Computed values

Calculations on tricarbonyl(trimethylenemethane)ruthenium adsorbed on a full inhibitor layer of acetic acid (bound by AcOH + OH* → C2H3O2* + H2O; 5.4 per nm²) on amorphous Al2O3 with 7.2 OH per nm² (1.11 nm² cell) with transition-state theory on ωB97M-V//r2SCAN+rVV10 (remark: not checked against measurements; one patch of a glass that a learned potential made; the reference layer relaxed to a lower form; the slab has a lower form; with estimated vibrations) yield a log10 of the molecular desorption rate constant in s⁻¹ at 150 °C of 11.7 and a log10 of the molecular desorption rate constant in s⁻¹ at 250 °C of 12.9.
With transition-state theory on optB88-vdW//r2SCAN+rVV10, we obtain for methoxo(methyl)bis(methylcyclopentadienyl)hafnium adsorbed on a full inhibitor layer of acetic acid (bound by AcOH → C2H3O2* + ½ H2; 7.4 per nm²), less one molecule per cell, on pristine W(110) (1.48 nm² supercell) (remark: not checked against measurements; with estimated vibrations) a log10 of the molecular desorption rate constant in s⁻¹ at 150 °C of 11.4 and a log10 of the molecular desorption rate constant in s⁻¹ at 250 °C of 12.8.
With transition-state theory on optB88-vdW//r2SCAN+rVV10, we obtain for tricarbonyl(trimethylenemethane)ruthenium adsorbed on a full inhibitor layer of ethanol (bound by EtOH → C2H5O* + ½ H2; 5.9 per nm²) on pristine Mo(110) (1.54 nm² supercell) (remark: not checked against measurements; it binds more strongly between the inhibitors; with estimated vibrations) a log10 of the molecular desorption rate constant in s⁻¹ at 150 °C of 12.4.
Calculations on tetrakis(tert-butoxo)hafnium adsorbed on a full inhibitor layer of 3-hexyne (bound by hexyne → C6H9* + ½ H2; 3.2 per nm²), less one molecule per cell, on bare Ru(0001) (1.57 nm² cell) with transition-state theory on optB88-vdW//r2SCAN+rVV10 (remark: not checked against measurements; with estimated vibrations) yield a log10 of the molecular desorption rate constant in s⁻¹ at 150 °C of 8.8, a log10 of the molecular desorption rate constant in s⁻¹ at 250 °C of 11.1 and a log10 of the molecular desorption rate constant in s⁻¹ at 350 °C of 12.6.
With transition-state theory on r2SCAN+rVV10, we obtain for bis(ethylcyclopentadienyl)ruthenium adsorbed on a full inhibitor layer of butanethiol (bound by BuSH → C4H9S* + ½ H2; 6.1 per nm²), less one molecule per cell, on pristine Co(0001) (1.47 nm² supercell) (remark: not checked against measurements; with estimated vibrations) a log10 of the molecular desorption rate constant in s⁻¹ at 150 °C of 12.6.
Calculations on (1-ethyl-1,4-cyclohexadiene)(ethylbenzene)ruthenium adsorbed on a full inhibitor layer of acetic acid (bound by AcOH + OH* → C2H3O2* + H2O; 3.4 per nm²) on OH-terminated amorphous SiO$_2$ (4.1 OH nm⁻²) (1.45 nm² supercell) with transition-state theory on rev-vdW-DF2//r2SCAN+rVV10 (remark: not checked against measurements; one patch of a glass that a learned potential made; the slab has a lower form; with estimated vibrations) yield a log10 of the molecular desorption rate constant in s⁻¹ at 150 °C of 12.0.
Calculations on bis(ethylcyclopentadienyl)ruthenium adsorbed on a full inhibitor layer of butanethiol (bound by BuSH → C4H9S* + ½ H2; 6.1 per nm²) on pristine Cu(111) (1.48 nm² supercell) with transition-state theory on optB88-vdW//r2SCAN+rVV10 (remark: not checked against measurements; with estimated vibrations) yield a log10 of the molecular desorption rate constant in s⁻¹ at 150 °C of 11.8.
Calculations on (1-ethyl-1,4-cyclohexadiene)(ethylbenzene)ruthenium adsorbed on a full inhibitor layer of trimethoxy(propyl)silane (bound by Si(nPr)(OMe)3 → SiC5H13O2* + CH3O*; 1.7 per nm²) on bare TiN(100) surface (1.78 nm² supercell) with transition-state theory on r2SCAN+rVV10 (remark: not checked against measurements; its electronic state is in doubt; with estimated vibrations) yield a log10 of the molecular desorption rate constant in s⁻¹ at 150 °C of 12.2.
With transition-state theory on optB88-vdW//r2SCAN+rVV10, we obtain for tetrakis(ethylmethylamido)hafnium adsorbed on a full inhibitor layer of acetylacetone (enol) (bound by Hacac + NH2* → C5H7O2* + NH3; 3.4 per nm²) on a-Si$_3$N$_4$ with 4.3 NH$_2$/nm² and 4.3 NH/nm² (1.16 nm² supercell) (remark: not checked against measurements; one patch of a glass that a learned potential made; the slab has a lower form; with estimated vibrations) a log10 of the molecular desorption rate constant in s⁻¹ at 150 °C of 9.1 and a log10 of the molecular desorption rate constant in s⁻¹ at 250 °C of 11.6.
Calculations on SiH2Cl2 adsorbed on hydrogen-passivated Si$_{0.5}$Ge$_{0.5}$(100)-(2×1) surface with a single H on every dimer atom (1.22 nm² supercell) with transition-state theory on ωB97M-V//r2SCAN+rVV10 (remark: not checked against measurements; one random arrangement of the alloy) yield a log10 of the molecular desorption rate constant in s⁻¹ at 150 °C of 12.4.
With transition-state theory on optB88-vdW//r2SCAN+rVV10, we obtain for SiH4 adsorbed on Si(110), with one H on each top Si atom (1.25 nm² cell) (remark: not checked against measurements) a log10 of the molecular desorption rate constant in s⁻¹ at 150 °C of 12.2, a log10 of the molecular desorption rate constant in s⁻¹ at 250 °C of 12.5, a log10 of the molecular desorption rate constant in s⁻¹ at 350 °C of 12.6 and a log10 of the molecular desorption rate constant in s⁻¹ at 450 °C of 12.7.
Calculations on tetrakis(ethylmethylamido)hafnium adsorbed on a full inhibitor layer of trimethoxy(propyl)silane (bound by Si(nPr)(OMe)3 + H* → SiC5H13O2* + CH4O; 2.5 per nm²) on amorphous HfO2 with 6.7 OH per nm² (1.19 nm² cell) with transition-state theory on optB88-vdW//r2SCAN+rVV10 (remark: not checked against measurements; one patch of a glass that a learned potential made; with estimated vibrations) yield a log10 of the molecular desorption rate constant in s⁻¹ at 150 °C of 9.2, a log10 of the molecular desorption rate constant in s⁻¹ at 250 °C of 11.3 and a log10 of the molecular desorption rate constant in s⁻¹ at 350 °C of 12.8.
With transition-state theory on rev-vdW-DF2//r2SCAN+rVV10, we obtain for tetrakis(dimethylamido)titanium adsorbed on a full inhibitor layer of butanethiol (bound by BuSH + OH* → C4H9S* + H2O; 2.7 per nm²) on OH-terminated amorphous TiO$_2$ (4.1 OH nm⁻²) (1.46 nm² supercell) (remark: not checked against measurements; one patch of a glass that a learned potential made; with estimated vibrations) a log10 of the molecular desorption rate constant in s⁻¹ at 150 °C of 10.9.
Calculations on tetrakis(dimethylamido)hafnium adsorbed on a full inhibitor layer of (dimethylamino)trimethylsilane (bound by SiMe3(NMe2) + H* → SiC3H9* + C2H7N; 3.0 per nm²), less one molecule per cell, on hydroxylated monoclinic ZrO$_2$($\bar{1}$11) facet bearing 4.5 bridging OH groups per square nanometer (1.33 nm² supercell) with transition-state theory on ωB97M-V//r2SCAN+rVV10 (remark: not checked against measurements; with estimated vibrations) yield a log10 of the molecular desorption rate constant in s⁻¹ at 150 °C of 10.9.
With transition-state theory on rev-vdW-DF2//r2SCAN+rVV10, we obtain for tricarbonyl(trimethylenemethane)ruthenium adsorbed on a full inhibitor layer of aniline (bound by aniline + OH* → C6H6N* + H2O; 3.9 per nm²), less one molecule per cell, on OH-terminated amorphous Ta$_2$O$_5$ (4.7 OH nm⁻²) (1.27 nm² supercell) (remark: not checked against measurements; one patch of a glass that a learned potential made; the slab has a lower form; with estimated vibrations) a log10 of the molecular desorption rate constant in s⁻¹ at 150 °C of 12.9.
With transition-state theory on ωB97M-V//r2SCAN+rVV10, we obtain for tetrakis(dimethylamido)hafnium adsorbed on AlN(0001) with three NH$_2$ and one NH$_3$ per four surface Al atoms (1.00 nm² supercell) (remark: not checked against measurements; the polar slab has an unscreened field) a log10 of the molecular desorption rate constant in s⁻¹ at 150 °C of 10.6 and a log10 of the molecular desorption rate constant in s⁻¹ at 250 °C of 12.4.